Simulation summary

formula & space group & functional & formation energy per atom [eV atom⁻¹] \\
\hline
AgCuC & #147 & r2SCAN & 0.05 \\
BaPt5In2 & Amm2 & r2SCAN & -0.64 \\
Fe$_2$CoCa$_2$N$_3$ & #56 & r2SCAN & -0.56 \\
PtGeBr$_4$ & #2 & r2SCAN+rVV10 & -0.48 \\